First-principles data

crystal; space group; functional; result
GaIr2Ge; #225; GGA-PBEsol; E_f -0.17 eV atom⁻¹
stannite-type InMn2CuSe4; -; r²SCAN; "hole effective mass in the heaviest direction 3.17 m0; splitting between the top two valence bands at the VBM 0.04 eV; minimum interband spacing to the next-higher band over near-edge electron states 1.01 eV; minimum splitting between the top two valence bands near the VBM 0.00 eV; abs(Ec↑ − Ec↓) 0.00 eV; splitting between the spin-up and spin-down valence band maxima 0.00 eV"